DFT results

Calculations on an H atom (neighbours Ga at 1.57 Å (which has 4 O); nearest O at 2.70 and 2.79 Å) at an O vacancy holding one H (charge -1; as H on metal; the missing O was bonded to 2 Ga and 1 Zn; nearest metals Zn at 1.5 Å, Ga at 1.7 Å, Ga at 2.1 Å, In at 3.3 Å and In at 3.8 Å) in low-density a-InGaZnO$_{4}$ model with ρ = 5.24 g·cm⁻³ with HSE06 on r2SCAN geometries (remark: such values missed their lab check, which had only other elements; a learned potential made the glass; metals trap two of the electrons, and in HSE06 such forms are almost never as stable as charge +1) yield a quadrupole coupling C_Q of ²H of 0.071 MHz and a field-gradient asymmetry η of 0.06.